scandium gallium nitride ScGaN2 in Pmc21, orthorhombic by r2SCAN -> volume per atom 12.9 A^3/atom
magnesium zinc selenide Mg3ZnSe4 in P-43m, cubic by vdW-DF2 -> ΔH_f -1.26 eV per atom
Cd2HgSe2Te in Imm2, orthorhombic by LDA -> calculated band-gap energy 0.00 eV
cobalt palladium silicide CoPdSi2 in P21/m, monoclinic, (1+1) SL by SOGGA -> volume per atom 12.8 A^3/atom
NaPoSeS in I-4m2, 1 + 1 superlattice by PBEsol -> ΔH_f -0.52 eV per atom
iridium rhodium germanide IrRhGe2 in Pmc21, orthorhombic, (1+1) SL by PET-MAD-S 1.6 (machine-learned potential) -> ΔH_f -0.45 eV per atom
Sb2SSe2, ultrathin sheet, 2L, parallel orientation, Se eclipsing Se by HSE06+D3 -> CBM depth below vacuum 4.77 eV
LiNbO3-type zinc metastannate by r2SCAN -> conduction-band effective mass 0.22 m0
cubic BaZrO3 in Pm-3m by LDA (remark: doubtful) -> directional harmonic mean hole mass ⟨1/m_h*⟩⁻¹ 1.179 m0
Ni4InSb in F-43m by WC (remark: doubtful: it includes the strain energy of another functional's geometry) -> ΔH_f 0.00 eV per atom
Co-Pt-Cu compound CoPtCu in C2/m, monoclinic by PBEsol -> magnetization M 0.63 Bohr magnetons per atom
Ta-Ti-W compound TaTiW2 in Pmma, orthorhombic, (2+2) SL by r2SCAN -> calculated band-gap energy 0.00 eV